Computed values

1. uncovered (111) face of rhodium, surface Rh atom (bonded to 9 Rh, and to Cl and W of the adsorbate; 0.1 Å above the adsorbate-free surface's top heavy atom; one of 2 alike) beside the adsorbed product of the step WCl5 → WCl4* + Cl*, adsorbate coverage of 1.01 per nm²: PBEsol ΔSCF on r2SCAN+rVV10 geometries (remark: its lab check passed, but had no case like this; the product may have lower forms) BE(Rh 3d5/2) relative to the Fermi edge with single-line experimental calibration 306.99 eV, Rh 3d5/2 binding energy shift relative to the substrate peak -0.23 eV